crystal  functional  work of separation [J/m²]  shortest distance across [Å]  contact potential [eV]
Ta2N(0001)/NiTe2(0001) interface  r²SCAN+rVV10  2.62  2.69  0.48